WC in P-6m2, lanthanum atom occupying a tungsten lattice site
functional: DFT-r2SCAN
remark: not checked against measurements; may not be converged with the cell's size
dissolution energy of La with elemental bulk La and W as reference states: 7.19 eV

reaction AlH3(N(CH3)3)* → AlH3* + N(CH3)3* on Al-terminated Al3Ti(110) precovered with 7.1 CH3 per nm², slab cell with a surface area of 1.4 nm²
functional: r2SCAN+rVV10//rev-vdW-DF2
remark: the same calculation in rev-vdW-DF2 missed its lab check on clean surfaces' barriers; an adsorbed state may be short-lived; the layer has a lower arrangement that the search missed; the search may have missed a lower arrangement of the layer; the layer is metastable
activation energy (E_a) relative to the adsorbed reactant state: 0.35 eV

beta-Ga2O3 in C2/m, Ti on Ga's site next to a vacancy of O, on the Ga site with 6 O neighbours at a mean 2.00 Å and the O site with 3 Ga neighbours at a mean 1.87 Å, net spin 1 μB at charge +2 and 0 μB at charge +1, in a metastable form at charge +2
functional: DFT-HSE06
remark: one charge is never the lowest (negative U); the pair isn't bound at some charges; from an extrapolated curve; such barriers missed their lab check, and real ones can be far lower
E_b,n (classical, CC diagram, q = +2 before capture): 0.27 eV

a-Al2O3 on a-SiO2, O atom (bonded to 1 Si at 1.60 Å and 1 Al at 1.76 Å with an angle of 131°; 5.1 Å from the defect's centre; 0.5 Å into the amorphous Al2O3 from the interface) at an O vacancy (charge 0; 2.6 Å into the amorphous Al2O3 from the interface) in a stack
functional: r2SCAN ΔSCF on HSE06 geometries
remark: atoms' shifts narrowly missed their lab check; one small model of the interface
O 1s chemical shift relative to the same atom in the absence of the defect: -0.07 eV

(Y, H)-codoped Pbcn HfO2 with 6.25% of the cations replaced by Y and 3.12% of the anions by H, zero stress, one Hf30Y2O62H2 special quasirandom structure (SQS)
functional: HSE06 on r2SCAN+rVV10 geometries
remark: not checked against measurements
computed band gap (counting any defect levels): 6.39 eV

interstitial F in amorphous InGaZnO4, at a site where it rests at charge -1 as a fluoride ion, with F bonded to Zn at 1.98 Å, Zn at 2.10 Å, Zn at 2.28 Å, Fermi level at the conduction band minimum, against ½F2
functional: HSE06 (relaxed in HSE06)
remark: a learned potential made the glass; not checked against measurements; one site in one model
defect formation energy, q = -1: -3.45 eV

silicon vacancy near the interface of pseudomorphic silicon on Si0.75Ge0.25(001), 2.0 Å from interface 1 into the Si, bonded to 4 Si atoms
functional: DFT-HSE06
remark: one site in one model
total spin moment in charge state 0: 0.00 Bohr magnetons
R_min(Si-Si) across the vacancy (charge 0): 2.90 Å

IrAl in Pm-3m, random substitution of aluminum by titanium, concentration 24% on the aluminum sublattice, 11.8 per 100 sites overall
functional: DFT-PBEsol
remark: a cell changed shape, which a film might not allow
root mean square deviation (RMSD) of atomic positions from the lattice sites: 0.05 Å
maximum principal strain across cells, referenced to the volume-matched perfect crystal, with an uncertainty of up to 2 percentage points: 6.6 %